Simulation summary

Cu2Ag4Sc2B (I4/mmm, tetragonal)
functional: DFT (r2SCAN)
electronic density of states near the Fermi level (within about 0.2 eV): 0.700 states/eV per atom

In3NAsSb (P3m1), +0.5% uniaxial strain along [1-100]
functional: DFT (r2SCAN)
average volume per atom: 25.9 Å³ per atom

Sr2HfAlO6 (Fm-3m)
functional: DFT-PBEsol
ΔEf: -3.05 eV per atom

TeN2 (Fd-3m)
functional: DFT-PBEsol
average volume per atom: 27.9 Å³ per atom